Calculated properties

## Ga4AlP5 [Imm2]
r2SCAN results
atomic volume: 20.3 Å3/atom

## CrGa2Te4 [P-3m1]
rVV10 results
bulk modulus B: 34 GPa

## CoInSi [P2_1/m]
r2SCAN results
bulk modulus B: 129 GPa

## BaCa2Bi2 [P-3m1]
EV93 results
electron effective mass m*: 0.55 m0

## AgTi2As3 [P-4m2]
HSE06 results
ΔHf: -0.50 eV per atom

## Ca2CdI6 [P-31m]
LDA results
static relative permittivity: 7.7

## NbMo2Se2Te4 [P3m1], (0001)-plane biaxial strain: -3%
r2SCAN+rVV10 results
average DOS within approximately ±0.2 eV of the Fermi level: 0.507 states/eV per atom
strain energy per atom: 23.64 meV/atom
average in-plane stress (tensile positive): -5.379 GPa

## Nb4Ni [Fmmm], at p = 12 GPa
r2SCAN results
frequency of the lowest Γ-point optical mode (negative values denote imaginary frequencies): 81.47 1/cm

## Y2TeSeF2 [C2/m], under biaxial strain of +1% in the (010) plane, other dimensions fixed
PBEsol results
strain energy per atom: 2.206 meV/atom
average in-plane stress (tensile positive): 1.558 GPa

## Rh7Pt [Fm-3m]
LDA+SOC results
average DOS within approximately ±0.2 eV of the Fermi level: 1.414 states/eV per atom

## InBSb2 [R3m]
PBEsol results
ΔHf: 0.33 eV per atom

## Rb2ZnF6 [Fm-3m], in the unit cell of Rb2HgF6
vdW-DF-cx results
frequency of the lowest Γ-point optical mode (negative values denote imaginary frequencies): 79.27 1/cm

## AsCrF6 [R-3]
PET-OMat-S (machine-learned potential) results
atomic volume: 14.6 Å3/atom

## HfAu4 [I4/m]
PBEsol results
average DOS within approximately ±0.2 eV of the Fermi level: 0.283 states/eV per atom

## NbRu4Al3 [Pmmm]
PBEsol results
frequency of the lowest Γ-point optical mode (negative values denote imaginary frequencies): 105.4 1/cm
λe-ph: 0.278
mean free path le of conduction electrons at 300 K: 9.247 nm

## wurtzite Si0.5Ge0.5 [P6_3mc]
mBEEF results
atomic volume: 21.0 Å3/atom